LaB6 (Pm-3m)
functional: r2SCAN
phonon-limited resistivity at 300 K along the best direction in r2SCAN: 7.10 μΩ cm
ratio of the highest to the lowest resistivity by direction in r2SCAN: 1
phonon-limited resistivity at 77 K by Ziman's formula in r2SCAN: 0.99 μΩ cm
rise of the phonon-limited resistivity with temperature at 300 K in r2SCAN: 0.45 % per K
Drude lifetime of the electrons at 300 K: 22.5 fs
plasma energy in r2SCAN: 5.54 eV
experimental value: plasma energy 4.3 eV (single crystal, unscreened, interband contribution separated, reflectivity)